First-principles data

Compound & Space group & Case & Theory & Remark & Result & lab value \\
\hline
Mg$_2$Pt$_3$Pd$_8$ & P$\bar{1}$ & - & r²SCAN+SOC & doubtful: it includes the strain energy of another functional's geometry & E$_f$ -0.3 eV/atom & - \\
Ac$_3$La & Pm$\bar{3}$m & - & MACE-MPA-0 (machine-learned potential) & - & G$_{Hill}$ 19.07 GPa; Hill-averaged Young's modulus 46.51 GPa; ΔE$_{mix}$ vs. Fm$\bar{3}$m Ac and Fm$\bar{3}$m La 5.217 meV per atom; Poisson's ratio (Voigt–Reuss–Hill average) 0.220; v$_L$ (polycrystal) 2.598 km/s; polycrystalline shear wave velocity 1.557 km/s & - \\
Y$_2$SiS & I4$_1$/amd & neutral sulfur self-interstitial ($\mathrm{S_{i}}$), simulation box of 32 atoms & r2SCAN meta-GGA & - & density of states N(E) averaged over approximately E$_F$ ± 0.4 eV 0.208 states/eV per atom & - \\
GaSb (gallium antimonide) & I$\bar{4}$m2 & (100) face, film thickness 8.2 Å & r2SCAN meta-GGA & doubtful & work function 4.5 eV & GaSb (F-43m): work function = 4 eV (single crystal, (100) face, p-type) \\
Y2CI2 & R-3m & - & DD-RSH-CAM & - & calculated largest gap near E$_F$ 1.336 eV; calculated energy of the lowest unoccupied state relative to the highest occupied state 1.336 eV & - \\
WCrB (100) & Immm & film thickness 7.6 Å & HSE06 hybrid DFT & - & work function 4.4 eV & - \\
K$_2$Pt (311) & Fm$\bar{3}$m & film thickness 11.3 Å & vdW-DF3-opt1 & - & ionization energy 3.0 eV & - \\
SrB$_2$C$_2$ & I4/mcm & - & HSE06 hybrid DFT & - & CBM effective mass 0.76 m_e & - \\